DFT results

[HSE] an In dangling bond (backed by two P and one O) with added H near the interface of Al2O3 on In-terminated InP(001), 0.4 Å into the InP from interface 1, the upper cation-terminated (001) face of InP against Al2O3 (remark: one site in one model; shallow levels aren't counted; a lower structure may be missing): thermodynamically stable charge state for all Fermi levels in the InP gap = 0.00 e
[HSE06-D3(BJ)//r2SCAN+rVV10] β-Si3N4(0001) with 6.0 OH and 6.0 NH per nm², reaction O-H* + Hf(NMe2)4 → O-Hf(NMe2)3* + HNMe2 (Hf(NMe2)4 = tetrakis(dimethylamido)hafnium) at a full inhibitor layer of (dimethylamino)trimethylsilane (bound by SiMe3(NMe2) + H* → SiC3H9* + C2H7N; 2.0 per nm²), 1.50 nm² cell (remark: not checked against measurements; the slab has a lower form): E(adsorbed products) − E(separated reactants) = 0.23 eV, reaction energy to the fully separated products, referenced to the separated reactants = -0.10 eV
[r2SCAN+rVV10] NiAl (110) surface, bare before adsorption, with 13.0 × 10¹⁴ O atoms/cm² adsorbed, surface unit cell of 0.92 nm² (remark: a rebuilt layer, which a real surface needn't reach; r2SCAN+rVV10's magnetism here may be an artefact): average Bader charge, before surface modification, on surface Ni atoms that receive 1 added O = -1.81 e, mean net atomic charge (Bader) after modification, surface Ni with 1 added O neighbors = 0.06 e, initial mean bond distance to back-bonded Al neighbours, intact bonds, for surface Ni that takes up 1 added O = 2.481 Å, mean Ni–Al back-bond length after modification, intact back bonds of surface Ni bonded to 1 added O = 2.713 Å
[PBEsol ΔSCF on r2SCAN+rVV10 geometries] bare Ta(110), Cl atom (bonded to 3 Ta of the surface; Cl-surface Ta 2.52 to 2.63 Å; one of 2 alike) of reacted AlCl3 (split into Al (on Ta) and 3 × Cl (on Ta)), coverage 0.81 per nm² (remark: not checked against measurements; other products may be lower): chemical shift of the chlorine 2p3/2 binding energy relative to chlorine bonded to aluminum in AlCl3 vapour, corrected by adding the work function of the adsorbate-free surface = -1.98 eV
[HSE06 + Boltzmann transport with a constant mean free path] anti-CdI2-type Ti2O (space group P-3m1), r2SCAN structure (remark: not checked against measurements): relative resistivity change in a transverse magnetic field (orbital effect, averaged over three axes, B times mean free path of 100 T nm) = 0.61 %, relative resistivity change in a transverse magnetic field (orbital effect, averaged over three axes, B times mean free path of 1000 T nm) = 20 %, longitudinal Lorentz-force magnetoresistance Δρ/ρ_0 (three-axis mean, B × mean free path = 100 T nm) = 0.32 %, longitudinal Lorentz-force magnetoresistance Δρ/ρ_0 (three-axis mean, B × mean free path = 1000 T nm) = 9.7 %
[r2SCAN+rVV10 on rescaled rev-vdW-DF2 geometries] Sb in place of one Mo atom in the top plane of the stepped Mo(321) surface (remark: the same calculation in rev-vdW-DF2 missed its lab check on pure metals): substitutional incorporation energy (Sb source: gaseous SbH3 minus 3/2 H2, Mo sink: crystalline Mo) = -4.12 eV, E_seg (vs. equivalent site 4.0 Å deep, negative when this site is preferred) = -3.51 eV
[r²SCAN] am-InGaZnO4, O atom (bonded to 1 In and 2 Ga; 3.37 Å from the defect) at an O vacancy holding one H (charge -1; as H on metal; the missing O was bonded to 3 In and 1 Zn; nearest metals Zn at 1.6 Å, In at 1.9 Å, In at 2.4 Å, In at 2.4 Å and Ga at 3.5 Å) (remark: not checked against measurements; a learned potential made the glass; metals trap two of the electrons, and in HSE06 such forms are almost never as stable as charge +1; without the cell's charged background, about 0.2 eV higher per unit of positive charge; with the core hole its sign may differ): O 1s BE shift (initial state only) vs. mean O BE of the defect-free film = 0.02 eV, defect-induced initial-state shift in the O 1s binding energy of the same atom = -0.15 eV
[r²SCAN] 4H-carborundum, P–H complex (P_Si–H_i), h configuration on the Si sublattice, M(q = +2) = 0 μ_B, M(q = +1) = 1 μ_B, with the q = +2 state metastable (remark: one charge is never the lowest (negative U); the pair isn't bound at some charges; such values missed their lab check): reorganization energy in charge state +2, from the optimized geometry of charge state +1 = 1.22 eV
[r2SCAN+rVV10 with PBEsol's Born charges and ε∞] CaTiO3-based perovskite alloy with 1 Sc on the Ti sublattice and 1 F on the O sublattice per 8 formula units, most stable configuration found, fully relaxed, P1 symmetry, pseudocubic a ≤ b ≤ c, clamped single-domain values at 0 K (remark: this method missed its lab check; functionals disagree on how polar it is; the cell is polar, so this may be a frozen ferroelectric's response; r2SCAN+rVV10 overestimates undoped CaTiO3's permittivity): orientationally averaged static dielectric constant = 165, static ε_r (E ∥ a) = 130, static κ along the b axis = 236, ε_c(0) = 128
[transition-state theory on r2SCAN+rVV10] bare TiN(100), WF6 adsorbed on a full inhibitor layer of butanethiol (bound by BuSH → C4H9S* + ½ H2; 5.6 per nm²), 1.78 nm² cell (remark: not checked against measurements; its electronic state is in doubt; the reference layer relaxed to a lower form; with estimated vibrations): Arrhenius parameter E_a of molecular desorption at 400 °C = 0.33 eV, log10(ν_des / s⁻¹) for desorption of the intact molecule at 400 °C = 15.5, log10 of the molecular desorption rate constant in s⁻¹ at 250 °C = 12.2, log10 of the molecular desorption rate constant in s⁻¹ at 400 °C = 13.0
[HSE06 on r2SCAN geometries] 1.85 at.% Ge-substituted Si (Fd-3m, impurity density 9.2×10²⁰ cm⁻³), neutral dopants on a regular lattice, r2SCAN cell of the dopant-free crystal, SOC off (remark: not checked against measurements): rms electron–impurity matrix element times supercell volume at momentum transfer 1.09 Å⁻¹, 0.14 eV from the band edge = 9 eV Å³
[HSE06 on r2SCAN+rVV10 geometries] oxygen-deficient Hf0.75Zr0.25O2 in the antipolar Pbca phase, with 1.56% of oxygen sites empty and no charge compensation, zero external stress, random alloy modelled by one Hf24Zr8O63 SQS (remark: not checked against measurements): calculated energy gap (counting any defect levels) = 2.51 eV